[PET-OMat-S (machine-learned potential)] TaRhCu2Ni2 in Imm2, orthorhombic: lowest optical phonon frequency at Γ (imaginary shown as negative) = 96.35 cm^-1
[DFT-PBEsol] Sc2GeO5 in C2/c, monoclinic, +1% uniaxial strain parallel to [010]: lowest optical phonon frequency at Γ (imaginary shown as negative) = 93.20 cm^-1, average high-frequency dielectric constant = 3.992, n_∞ (orientational average) = 1.998
[PET-OMAD-S (machine-learned potential)] Al2GaN2As in I4mm, tetragonal: lowest optical phonon frequency at Γ (imaginary shown as negative) = 82.71 cm^-1
[PET-OMAD-S (machine-learned potential)] Rb2YBiS4 in P2/m, monoclinic: lowest optical phonon frequency at Γ (imaginary shown as negative) = 52.50 cm^-1
[PET-MAD-S 1.6 (machine-learned potential)] Zr4InCdC2 in P-6m2, hexagonal: lowest optical phonon frequency at Γ (imaginary shown as negative) = 44.32 cm^-1
[DFT-PBEsol] CsTaN2O8 in C2/m, monoclinic: lowest optical phonon frequency at Γ (imaginary shown as negative) = -156.6 cm^-1, photon energy at which the absorption coefficient reaches 10 μm⁻¹ = 3.441 eV, reflectivity at 589 nm = 14.11 %, RI at 589 nm = 2.203, k (589 nm) = 0.024, RI at 193 nm = 1.952
[DFT-PBEsol] Mg2HgZnS4 in I-42m, tetragonal: lowest optical phonon frequency at Γ (imaginary shown as negative) = 50.60 cm^-1
[DFT-PBEsol] C6H11I3N2O in P2_1/c, monoclinic, pressure: 2 GPa: lowest optical phonon frequency at Γ (imaginary shown as negative) = 15.42 cm^-1, average high-frequency dielectric constant = 4.418, n_∞ (orientational average) = 2.102
[DFT (r2SCAN)] Rh8Li3ZnGe4 in I4/mmm, tetragonal: lowest optical phonon frequency at Γ (imaginary shown as negative) = 102.7 cm^-1
[DFT-PBEsol] Mo5Ni2 in C2/m, monoclinic: lowest optical phonon frequency at Γ (imaginary shown as negative) = -70.36 cm^-1
[DFT-PBEsol] WNi7 in P-6m2, hexagonal: lowest optical phonon frequency at Γ (imaginary shown as negative) = 113.2 cm^-1
[HSE06+D3(BJ)] C8H12N4 in P-1, at 2 GPa: lowest optical phonon frequency at Γ (imaginary shown as negative) = 93.68 cm^-1
[MACE-MPA-0 (machine-learned potential)] YbMnIn5 in P4/mmm, tetragonal: lowest optical phonon frequency at Γ (imaginary shown as negative) = 58.39 cm^-1
[PET-OMat-S (machine-learned potential)] MnNiSn4 in P4/mmm, tetragonal (remark: not the ground state): lowest optical phonon frequency at Γ (imaginary shown as negative) = 25.76 cm^-1
[r²SCAN+rVV10] MgCdCl2 in C2/m, monoclinic: lowest optical phonon frequency at Γ (imaginary shown as negative) = 14.24 cm^-1
[DFT-PBEsol] Ca2Cu2Zn in Immm, orthorhombic: lowest optical phonon frequency at Γ (imaginary shown as negative) = 98.90 cm^-1
[MACE-MPA-0 (machine-learned potential)] BaBi2O4 in Fd-3m, cubic: lowest optical phonon frequency at Γ (imaginary shown as negative) = -184.5 cm^-1
[MACE-MPA-0+D3(BJ) (machine-learned potential)] C5H11NO2 in P2_1/c, monoclinic, pressure: 4 GPa: lowest optical phonon frequency at Γ (imaginary shown as negative) = 36.97 cm^-1
[PET-MAD-S 1.6 (machine-learned potential)] Ag2ZnSiSTe3 in Cm: lowest optical phonon frequency at Γ (imaginary shown as negative) = 41.06 cm^-1
[SevenNet-l3i5 (machine-learned potential)] Bi6TeO12 in R-3: lowest optical phonon frequency at Γ (imaginary shown as negative) = 64.44 cm^-1
[SevenNet-l3i5 (machine-learned potential)] PtPd3Ge4 in Pm: lowest optical phonon frequency at Γ (imaginary shown as negative) = 56.30 cm^-1
[DFT-PBEsol] MgCoGa in P4/nmm, tetragonal: lowest optical phonon frequency at Γ (imaginary shown as negative) = 124.5 cm^-1
[SevenNet-0 (machine-learned potential)] SnS2, 2D slab: lowest optical phonon frequency at Γ (imaginary shown as negative) = 168.8 cm^-1
[MACE-MPA-0 (machine-learned potential)] SrZnSi in Pnma, orthorhombic: lowest optical phonon frequency at Γ (imaginary shown as negative) = 58.53 cm^-1
[PET-MAD-S 1.6 (machine-learned potential)] Ta4Mo3 in P6/mmm, hexagonal: lowest optical phonon frequency at Γ (imaginary shown as negative) = 110.9 cm^-1
[DFT-PBEsol] SnSi7C3Ge5 in R3m, rhombohedral: lowest optical phonon frequency at Γ (imaginary shown as negative) = 41.93 cm^-1
[DFT-PBEsol] Co6Al5Si in Cmmm, orthorhombic: lowest optical phonon frequency at Γ (imaginary shown as negative) = 166.7 cm^-1
[PET-OMat-S (machine-learned potential)] TaTiCoIn in P4mm: lowest optical phonon frequency at Γ (imaginary shown as negative) = 84.32 cm^-1
[SevenNet-l3i5 (machine-learned potential)] MgTi2Pt9 in P4/mmm, tetragonal: lowest optical phonon frequency at Γ (imaginary shown as negative) = 53.38 cm^-1
[DFT-PBEsol] Zr3NbCN3 in Amm2, orthorhombic: lowest optical phonon frequency at Γ (imaginary shown as negative) = 128.0 cm^-1
[DFT (LDA)] SrCu2SnSb2 in P-3m1, trigonal: lowest optical phonon frequency at Γ (imaginary shown as negative) = 22.14 cm^-1
[PET-MAD-S 1.6 (machine-learned potential)] ScTa2In4 in I4/mmm, tetragonal: lowest optical phonon frequency at Γ (imaginary shown as negative) = 69.66 cm^-1